First-principles data

formula, space group, case, method, result
SbFeO2F2, C2/c, -, r²SCAN, total magnetic moment per atom 0.0 μB per atom
ScNbO4, P-4m2, at 4 GPa, GGA-PBE, cell volume per atom 11 A^3/atom
Ca2SrZr3O9, P4/mmm, -, GGA-PBE, density ρ 4.540 g/cm3; mean distance to the closest neighbouring atom 2.240 Å; lattice constant a 4.148 Å; unit-cell edge length c 12.44 Å; average Ca-site bond length (12 nearest neighbors) 2.924 Å
Sr2SbVO6, P4/mmm, -, GGA-PBEsol, density of states N(E) averaged over approximately EF ± 0.2 eV 0.248 states/eV per atom; spin polarization near the Fermi level 71.00 %; maximum spin magnetic moment on a single atom 1.383 Bohr magnetons
CuZnCr4O8, I-4m2, +1.2% biaxial strain in the (100) plane, GGA-PBEsol, total magnetic moment per atom 0.0 μB per atom
ordered W0.5Mo0.5S2, -, "free-standing 2D crystal, biaxially strained in plane by -0.5%", GGA-PBE, ionization potential (IP) 5.8 eV
PtNiRu2, C2/m, -, PET-OMat-S (machine-learned potential), heat of formation 0.1 eV atom⁻¹
ordered InGa0.5Al0.5O3, R3, "(0001) plane strained biaxially by +1.6%, remaining dimensions unchanged", PBE0@PBE, theoretical minimum vertical band gap 4.062 eV